First-principles data

ordinary Si–O bond in the vicinity of the interface of amorphous SiO₂ on amorphous InGaZnO₄, 0.4 Å into the amorphous InGaZnO4 from interface 1, total charge 0, reaction: among the atoms of Si-O + a free H atom, a step that breaks In-O, In-O and Zn-O and forms In-O, Zn-O, Zn-O and O-H; r2SCAN meta-GGA (remark: one path at one site in one model; a more direct path may be much lower; not checked against measurements); energy of the transition state relative to the neutral site alone and a free H atom 0.54 eV
monoclinic InGaZnO₄ (P2/m, no. 10), Zn_Ga–W_In pair, cation-ordered structure, lowest-energy configuration for each charge state; r2SCAN meta-GGA (remark: not checked against measurements); lowest principal elastic dipole moment at charge +2 and EF = Ev (positive sign: defect expands the lattice) -1.1 eV; intermediate principal value of the elastic dipole tensor (positive = expansive) for charge state +2, Fermi level at the VBM 6.7 eV; largest elastic dipole eigenvalue at charge +2, Fermi energy at the valence-band maximum (positive if the lattice expands) 16.7 eV
orthorhombic RhSi (Pnma, no. 62), randomly distributed Si_Rh substitutional defects, 6.0 defects per 100 lattice sites, i.e. 12% of the Rh sublattice; DFT (PBEsol) (remark: a cell changed shape, which a film might not allow); density of states at the Fermi level 0.25 states/(eV atom)
4H-SiC, Be_Si center, at a hexagonal (h) Si lattice site, total spin moment 1 μB in the -1 charge state and 0 μB in the -2 charge state; HISS (remark: such values missed their lab check); emission FWHM at 0 K for electron capture in charge state -1 0.55 eV; spectral width of the emission at T = 0 K (h⁺ capture, initial q = -2) 0.45 eV
gaseous HfCp(OH), name: (cyclopentadienyl)(hydroxo)hafnium; binary-encounter-Bethe (BEB) theory on Hartree-Fock orbitals with an ωB97M-V threshold (remark: not checked against measurements; Hartree-Fock's electronic state may differ from DFT's; spin-contaminated); total ionization cross section at an incident electron energy of 8 eV 0.792 Å²; total ionization cross section at an incident electron energy of 10 eV 1.94 Å²; total ionization cross section at an incident electron energy of 12 eV 3.34 Å²; total ionization cross section at an incident electron energy of 15 eV 5.23 Å²; total ionization cross section at an incident electron energy of 20 eV 8.76 Å²; total ionization cross section at an incident electron energy of 30 eV 13.6 Å²
a-GaZnO (Ga:Zn = 5:1), Ga atom (neighbours O at 1.85, 1.91 and 1.92 Å; nearest metal Zn at 2.86 Å; 1.73 Å from the defect) with the most spin in its sphere at an O vacancy holding two H (charge +1; as H2; the missing O was bonded to 3 Ga; nearest metals Ga at 1.7 Å, Ga at 2.6 Å, Ga at 2.8 Å, Ga at 2.9 Å and Ga at 3.4 Å); LAK on r²SCAN geometries (remark: not checked against measurements; a learned potential made the glass; the isotropic part lacks core polarization; this form is never the stable one in HSE06); ⁶⁹Ga isotropic hyperfine coupling constant 4169 MHz; smallest-magnitude ⁶⁹Ga A-tensor principal value 4081 MHz; intermediate-magnitude principal value of the ⁶⁹Ga hyperfine tensor 4082 MHz; principal ⁶⁹Ga hyperfine coupling constant of largest magnitude 4343 MHz
atomic H adsorbed on bare W(110), coverage 0.88 per nm²; r²SCAN+rVV10; adsorption-induced deformation energy of the surface 0.02 eV; interaction energy of the deformed adsorbate and surface -3.24 eV; nonlocal dispersion contribution to the adsorption energy -0.04 eV; ZPE change on adsorption 0.18 eV; highest harmonic vibrational frequency of the adsorbate 1245 1/cm
Nb_3 cluster on Si(111):H with each top-layer Si atom bonded to one H, lowest energy found, reactions with the surface allowed; r²SCAN+rVV10 (remark: this method missed its lab check; it reacts with the surface, and a lower structure may well be missing); per-atom dissociation energy of the supported cluster into isolated adatoms 1.76 eV; excess energy per atom relative to the bulk metal 1.60 eV; E_bind per atom, free-atom reference (positive = stable) 5.16 eV
(2×2)-O_hcp/Ru(0001) at θ_O = 0.25, C atom (bonded to H, 2 C and Mg; one of 5 alike) of intact adsorbed MgCp2, adsorbed at a surface density of 0.99 × 10¹⁴ per cm²; r²SCAN+rVV10 (remark: partly dissociated, with a bond stretched by over 18%); C–H bond length 1.08 Å; min. C-C bond distance 1.40 Å; longest C–C bond 1.43 Å; C–Mg bond length 2.39 Å; height above the topmost non-hydrogen atom of the adsorbate-free surface 3.3 Å
gaseous GeF4(OMe2)⁻, doublet, in loosely held pieces, anion of: (dimethyl ether)tetrafluorogermanium; ωB97X-D3(BJ); shortest Ge–F distance 1.773 Å; Ge–O distance 4.836 Å
Ge(100)(2×1)-H, one H atop each dimer atom, etch step (*Ge)2(*GeH)GeH + H2O(g) → (*Ge)(*GeH)GeH(OH) + *GeH (H2O breaking the Ge-Ge back bond), 1.28 nm² surface cell; r²SCAN+rVV10 (remark: this method missed its lab check on barriers); intrinsic activation energy (relative to the adsorbed reactant) 1.69 eV; energy of the transition state relative to the isolated reactants 1.43 eV; energy barrier for the back reaction 0.73 eV; maximum energy climb along the reaction path, from any state to a later one 1.69 eV
cubic TiN (Fm3̄m, no. 225), sheared along [001] on (110), cell otherwise free to relax; r2SCAN meta-GGA; ΔV/V0 at shear strain γ = 21% 0.1 %; ΔV/V0 at shear strain γ = 24.5% 0.2 %; ΔV/V0 at shear strain γ = 28% 0.4 %
a-InGaZnO (In:Ga:Zn = 2:3:1), Zn atom (neighbours O at 1.95, 2.11, 2.15, 2.26 and 2.38 Å; H at 1.76 Å; nearest metal Ga at 3.08 Å; 1.76 Å from the defect) at interstitial H (charge 0; as H on metal; nearest metals Zn at 1.8 Å, Ga at 2.6 Å, Ga at 2.7 Å, Ga at 2.9 Å and Zn at 3.1 Å); HSE06 on r²SCAN geometries (remark: a learned potential made the glass; the isotropic part lacks core polarization; this form is never the stable one in HSE06); A_iso(⁶⁷Zn) 35.0 MHz; smallest-magnitude principal value of the ⁶⁷Zn hyperfine tensor 24.1 MHz; principal value of A(⁶⁷Zn) with the second-largest magnitude 28.9 MHz; largest-magnitude ⁶⁷Zn A-tensor principal component 52.0 MHz
3R-MoS₂, Cl_S center, site 3a, first coordination shell 3 × Mo, average site–Mo distance 2.40 Å; DD-RSH-CAM (remark: a charge may not be stable; this method missed its lab check); (0/−) level relative to the valence band maximum 1.27 eV; (0/−) level's depth below the conduction band minimum 0.11 eV
Ru monomer on Cu(111) with a quarter of the first-layer atoms replaced by Au; transition-state theory on r²SCAN+rVV10 (remark: not checked against measurements; the added element's arrangement is assumed); single-path hopping rate in the most favorable direction at 25 °C 7.9e+06 s⁻¹; single-path hopping rate in the most favorable direction at 100 °C 1e+08 s⁻¹; single-path hopping rate in the most favorable direction at 250 °C 1.9e+09 s⁻¹; single-path hopping rate in the most favorable direction at 400 °C 9.9e+09 s⁻¹
polar o-Hf₀.₅Zr₀.₅O₂ with 6.25% of the cations replaced by La and 1.56% of the O sites left vacant as compensation, on a (111) polar-phase template at -1% epitaxial strain, in its own energetically favored orientation, one Hf₁₅Zr₁₅La₂O₆₃ quasirandom configuration; DFT-LDA (remark: not checked against measurements); min(apc, bpc, cpc) 5.006 Å; bpc (apc ≤ bpc ≤ cpc) 5.052 Å; longest cell edge in the pseudocubic setting 5.198 Å
the gas-phase reaction GaH(NMe2)2 → GaH(NMe2) + NMe2; a collision-limit estimate on r²SCAN-D4//PBE0-D3(BJ) (remark: not checked against measurements); upper bound on log10(k∞/s⁻¹) at 200 °C -11.7; upper bound on log10(k∞/s⁻¹) at 300 °C -6.2; upper bound on log10(k∞/s⁻¹) at 400 °C -2.3
gas-phase dissociative ionization e⁻ + InMe(OMe) → In(OMe)⁺ + CH3 + 2 e⁻; ωB97M-V//ωB97X-D3(BJ) (remark: not checked against measurements); Eth (thermochemical, 0 K) 8.91 eV
a free-standing (100) film of 6 cation layers cut from α-PbO2-type (Pbcn) SnO2, indexed on a 4.7 × 5.7 × 5.2 Å cell, bare; LDA on r²SCAN+rVV10 geometries (remark: not checked against measurements); surface formation energy (mean of both faces) 1.9 J m⁻²; energy with the rutile-structured bulk (P42/mnm) taken as zero 642.0 meV per cation; parent-crystal energy referenced to the bulk P42/mnm rutile phase 36.8 meV per cation; vacuum-level difference ΔE_vac between the two sides (absolute value) 0.00 eV
loss of one Cl atom from adsorbed SiCl₂N(CH₃)₂ to the surface, forming SiClN(CH₃)₂* and Cl*, on Si-terminated NbSi₂(101̄2); RPBE//rev-vdW-DF2 (remark: not checked against measurements); reaction energy relative to isolated adsorbed species, without coadsorbate interactions -0.16 eV
a-InGaZnO (In:Ga:Zn = 5:1:3), O atom (bonded to 3 In and 1 Zn; 2.60 Å from the defect) at an O vacancy holding one H (charge +1; as H on metal; the missing O was bonded to 3 In and 1 Zn; nearest metals Zn at 1.6 Å, In at 2.1 Å, In at 2.6 Å, Zn at 3.0 Å and In at 3.0 Å); LAK on r²SCAN geometries (remark: such values missed their lab check; a learned potential made the glass); electric quadrupole coupling constant C_Q of the O-17 nucleus 2.24 MHz
cubic GaAs (F4̄3m, no. 216), tensile axis [111], superimposed isotropic tension held at 2 GPa, remaining stresses relaxed, with the hydrostatically expanded crystal as the stress and strain reference; RPBE; σ_true at 1% tensile strain 0.97 GPa; σ_true at 2.5% tensile strain 2.39 GPa; σ_true at 5% tensile strain 4.41 GPa; σ_true at 7.5% tensile strain 6.00 GPa; σ_true at 10% tensile strain 7.01 GPa; σ_true at 12.5% tensile strain 7.30 GPa
hydroxylated (1̄11) surface of monoclinic ZrO₂, with 4.5 bridging OH groups per nm², reaction O-[C3H9Si]* + HfCl4 → O-HfCl3* + [C3H9Si]Cl at a full inhibitor layer of (dimethylamino)trimethylsilane (bound by SiMe3(NMe2) + H* → SiC3H9* + C2H7N; 3.0 per nm²), less one molecule per cell,, 1.33 nm² periodic slab, gas held at 10 Pa; transition-state theory on optB88-vdW//r²SCAN+rVV10 (remark: not checked against measurements; with estimated vibrations); lg(r_net / s⁻¹) per site, competing pathways excluded, T = 150 °C -1.7; lg(r_net / s⁻¹) per site, competing pathways excluded, T = 250 °C 1.1; lg(r_net / s⁻¹) per site, competing pathways excluded, T = 350 °C 3.0
an extra Zn atom in amorphous Al3O3N, charge 0, mean over cells' lowest sites; r2SCAN meta-GGA (remark: not checked against measurements; a learned potential made the glass); dissolution energy relative to bulk Zn 2.12 eV; insertion energy relative to an isolated Zn atom 0.65 eV